* SrAg$_{6}$F$_{8}$ (R$\bar{3}$, No. 148), electron carriers: HSE06 with spin–orbit coupling thermopower at 900 K for a doping level of 1e+18 cm⁻³ -578 μV/K, thermopower at 900 K for a doping level of 1e+19 cm⁻³ -381 μV/K, thermopower at 900 K for a doping level of 1e+20 cm⁻³ -193 μV/K, thermopower at 900 K for a doping level of 1e+21 cm⁻³ -59 μV/K
* TiNb2O7 (Cm), electrons: HSE06 with spin–orbit coupling thermopower at 900 K for a doping level of 1e+18 cm⁻³ -624 μV/K, thermopower at 900 K for a doping level of 1e+19 cm⁻³ -426 μV/K, thermopower at 900 K for a doping level of 1e+20 cm⁻³ -230 μV/K, thermopower at 900 K for a doping level of 1e+21 cm⁻³ -52 μV/K
* TaSeO5 (P1), holes: HSE06 with spin–orbit coupling (remark: The holes are so heavy that they may hop rather than move in bands, which the calculation assumes) thermopower at 900 K for a doping level of 1e+18 cm⁻³ 800 μV/K, thermopower at 900 K for a doping level of 1e+19 cm⁻³ 601 μV/K, thermopower at 900 K for a doping level of 1e+20 cm⁻³ 403 μV/K, thermopower at 900 K for a doping level of 1e+21 cm⁻³ 201 μV/K
* Bi3O4Cl (C2/c), holes: HSE06 with spin–orbit coupling thermopower at 900 K for a doping level of 1e+18 cm⁻³ 761 μV/K, thermopower at 900 K for a doping level of 1e+19 cm⁻³ 563 μV/K, thermopower at 900 K for a doping level of 1e+20 cm⁻³ 364 μV/K, thermopower at 900 K for a doping level of 1e+21 cm⁻³ 162 μV/K
* Sr$_{4}$Zr$_{3}$O$_{10}$ (I4/mmm, No. 139), electron carriers: r2SCAN with spin–orbit coupling thermopower at 900 K for a doping level of 1e+18 cm⁻³ -611 μV/K, thermopower at 900 K for a doping level of 1e+19 cm⁻³ -413 μV/K, thermopower at 900 K for a doping level of 1e+20 cm⁻³ -221 μV/K, thermopower at 900 K for a doping level of 1e+21 cm⁻³ -91 μV/K
* C10H16Li4N2O10 (P-1), holes: r2SCAN with spin–orbit coupling (remark: The holes are so heavy that they may hop rather than move in bands, which the calculation assumes) thermopower at 900 K for a doping level of 1e+18 cm⁻³ 807 μV/K, thermopower at 900 K for a doping level of 1e+19 cm⁻³ 609 μV/K, thermopower at 900 K for a doping level of 1e+20 cm⁻³ 410 μV/K, thermopower at 900 K for a doping level of 1e+21 cm⁻³ 209 μV/K
* anti-Ruddlesden-Popper Ba$_{4}$Bi$_{2}$O, positive charge carriers (holes): r2SCAN with spin–orbit coupling (remark: The undoped crystal's own electrons and holes change the coefficient by 10 μV/K or more up to 10¹⁸ per cm³ at 600 K and up to 10¹⁹ at 900 K, and the second set's often at heavier doping and lower temperature too. Those values hang on the gap, and on giving electrons and holes the same relaxation time. r2SCAN usually makes a gap too narrow. HSE06 gives these bands a gap of 0.48 eV) thermopower at 900 K for a doping level of 1e+18 cm⁻³ 60 μV/K, thermopower at 900 K for a doping level of 1e+19 cm⁻³ 254 μV/K, thermopower at 900 K for a doping level of 1e+20 cm⁻³ 146 μV/K, thermopower at 900 K for a doping level of 1e+21 cm⁻³ 64 μV/K
* Y2MoO6 (C2/c), electrons: HSE06 with spin–orbit coupling (remark: The electrons are so heavy that they may hop rather than move in bands, which the calculation assumes) thermopower at 900 K for a doping level of 1e+18 cm⁻³ -825 μV/K, thermopower at 900 K for a doping level of 1e+19 cm⁻³ -626 μV/K, thermopower at 900 K for a doping level of 1e+20 cm⁻³ -428 μV/K, thermopower at 900 K for a doping level of 1e+21 cm⁻³ -227 μV/K